Computed values

PBEsol+DMFT run on trigonal Hf2TiV2Se10 (#164), neutral interstitial lithium atom, 45-site supercell finished: largest long-lived d-shell local moment in the paramagnetic state = 1.213 μ_B, max. instantaneous d moment = 2.095 μ_B
r²SCAN run on orthorhombic Ir2AuZn4 (#65), cadmium-for-zinc substitution (11-fold site), 1 of 16 replaced finished: energy of substitution = 0.65 eV
LDA run on cubic Cu3N, silicon-for-nitrogen substitution, 11.1% Si doping (remark: doubtful: the moment doesn't fit the electron count, so bands are partly filled on this k-mesh) finished: total spin moment per cell = 0.583 μ_B, maximum spin magnetic moment on a single atom = 0.210 μ_B
HSE run on orthorhombic LaAg2Al2 (#69) finished: DOS within ~0.4 eV of E_F = 0.469 states/eV per atom
vdW-DF3-opt1 run on Zn2Sn2PBi2Sb (P1) finished: DOS within ~0.4 eV of E_F = 0.102 states/eV per atom
HSE run on monoclinic AlB5N6 (#5) finished: calculated largest gap near E_F = 5.032 eV, calculated E_LUMO − E_HOMO = 5.032 eV
HSE run on CdZnTe2 (P1) finished: calculated largest gap near E_F = 1.802 eV, calculated E_LUMO − E_HOMO = 1.802 eV
r²SCAN run on hexagonal InGaO3, iron-for-gallium substitution, 1 of 6 replaced finished: total spin moment per cell = 4.998 μ_B, maximum spin magnetic moment on a single atom = 4.077 μ_B
GGA-PBEsol run on tetragonal Al8Si (#139), cadmium-for-aluminum substitution (next to 10 Al and 2 Si), 1 of 64 replaced finished: DOS within ~0.4 eV of E_F = 0.410 states/eV per atom
r2SCAN+rVV10 run on tetragonal Co5GeSi4 (#83), (101) face, film thickness 9.7 Å finished: work function φ = 4.80 eV
GGA-PBEsol run on KFeSSe (P2) finished: maximum spin magnetic moment on a single atom = 2.560 μ_B
GGA-PBEsol run on cubic Sc2Ir2O7 (#227), bismuth-for-iridium substitution, 1 of 8 replaced finished: DOS within ~0.4 eV of E_F = 0.384 states/eV per atom